SnZrFeLiO₆ [R3]
functional: mBJ
remark: not the ground state
effective mass of electrons: 2.17 m_e

Pb5SSe3Te [R3m]
functional: r²SCAN
remark: doubtful
effective mass of electrons: 0.15 m_e

Ba₂CN₂Cl₂ [C2/m]
functional: N12
effective mass of electrons: 0.52 m_e

BeMg₂STe₂ [Imm2]
functional: PBEsol
effective mass of electrons: 0.29 m_e